DFT results

gaseous BCpMe2⁻, doublet, anion of: (cyclopentadienyl)dimethylborane / ωB97X-D3(BJ) / smallest boron–carbon internuclear separation (central atom to ligand): 1.611 angstrom / max. central atom-ligand distance d(B-C): 3.116 angstrom / C–B–C angle: 116 degrees / smallest C–B–Cp(centroid) angle: 100 degrees / max ∠(C–B–Cp): 145 degrees